Calculated properties

r2SCAN+rVV10 gives NaAgGaAlO4 (space group P2/m, monoclinic) a formation energy per atom of -2.15 eV per atom.
DFT-r2SCAN predicts that AgGaS2 (space group Pmc21, orthorhombic) has a formation energy per atom of -0.62 eV per atom. Experimentally, AgGaS2 (I-42d) has a formation enthalpy of -302.8 kJ/mol, or -0.7846 eV/atom (298 K, EMF).
DFT-PBEsol predicts that Ti9Ge4Si3 (space group I-42m) has a volumetric mass density of 5.57 g/cm3, a decomposition energy ΔE_d (compound minus competing phases) of 60 meV/atom and a total density of states (TDOS) at E_F of 0.45 per eV per atom.
DFT-HSE06 predicts that K7Mg7H8F13 (space group P-4m2, tetragonal) (carriers: holes) (remark: or more) has a HSE06 hole effective mass along the heaviest direction of 50 m0.
DFT-r2SCAN predicts that Ba(IO3)2 (space group C2/c) has an atomic volume of 18.7 Å³/atom.
DFT-r2SCAN predicts that YTc2 (space group Pnnm, orthorhombic) has a volumetric mass density of 8.53 g/cm3, a decomposition energy ΔE_d (compound minus competing phases) of 30 meV/atom, a cohesive energy (E_coh) of 5.69 eV per atom and a total density of states (TDOS) at E_F of 0.98 per eV per atom.
Boltzmann equation in the hybrid HSE06 predicts that ordered CdTe0.5S0.5 (space group I-42d, tetragonal) (temperature: 300) has an orientation-averaged phonon thermal conductivity at 300 K calculated with the HSE06 hybrid functional of 5.4 W/m-K, a phonon thermal conductivity κ_ph in the direction where it is lowest, from the Boltzmann equation with HSE06 at 300 K of 5.35 W/m-K, a ratio of largest to smallest principal lattice thermal conductivity at 300 K from the phonon Boltzmann equation at the HSE06 level of 1.00, an average phonon broadening relative to mode frequency at 300 K from the BTE with the HSE06 hybrid functional of 1.32 % and a HSE06 BTE fraction of phonon thermal conductivity arising from intermode tunneling at 300 K of 1.64 %.
DFT-r2SCAN predicts that Rb2Ba4Sn7Sb2O24 (space group P-1, triclinic) has a net magnetization of 0.00 Bohr magnetons per atom.
DFT-r2SCAN predicts that GdZnPO (space group R-3m, rhombohedral) has a volumetric mass density of 6.59 g/cm3 and a decomposition energy ΔE_d (compound minus competing phases) of -77 meV/atom.
DFT-r2SCAN predicts that Mn3NTe (space group Pm-3m, cubic) has an atomic volume of 15.1 Å³/atom.
DD-r2SCANH with spin-orbit coupling gives MoNS (space group R-3m, rhombohedral) a computed band gap of 2.04 eV.
r2SCAN+rVV10 predicts that a delafossite CuRhO2(11-23) slab has an E_surf of 1.84 J/m^2.
DFT-r2SCAN gives Ni5Ag7Zn2Al2Ge2 (space group P4/mmm, tetragonal) a net magnetization of 0.00 Bohr magnetons per atom.
DFT-r2SCAN gives LaCu3Sc2O6 (space group P-62m, hexagonal) an atomic volume of 14.0 Å³/atom.
r2SCAN+U gives BaFe2O4 (space group P21, monoclinic) a formation energy per atom of -2.16 eV per atom.
DFT-HSE06 gives ZrNbRu4InSn (space group P4/mmm) a computed lowest direct bandgap of 0.57 eV.